Computed values

Calculations on the mean line of the regular Ge atoms inside the amorphous GeO2 in a stack of Ge(001)–GeO<sub>2</sub> interface with PBEsol ΔSCF on HSE06 geometries (remark: one small model of the interface; includes this model's interface dipole) yield a difference of the Ge 2p binding energy from that of gaseous GeH4 (the solid's counted from the valence band maximum of Ge, and the gas's from the vacuum level) of -5.09 eV.